DFT results

formula	case	theory	remark	smallest-magnitude principal ¹⁹⁵Pt HFCC [MHz]	principal component of A(¹⁹⁵Pt) with the middle absolute value [MHz]	largest-magnitude principal value of the ¹⁹⁵Pt hyperfine tensor [MHz]	core-polarization contribution to the isotropic ¹⁹⁵Pt hyperfine coupling [MHz]
Si	complex formed by a platinum substitutional and a sulfur substitutional, charge -1, spin 1/2, about Cs symmetry, nucleus: Pt with 4 Si at 2.35 to 2.79 Å and 1 S at 2.40 Å, part of the defect and with the most spin	HSE06	transition-metal guests' couplings missed their lab check; this charge is never the stable one; much of the isotropic part may be the PAW potential's error; the orbital term is left out, and may be large	264	-468	-607	-126